DFT results

HSE06 predicts that Lu2Ge2O7 (C2/m, no. 12) has an average electron effective mass of 0.40 mₑ.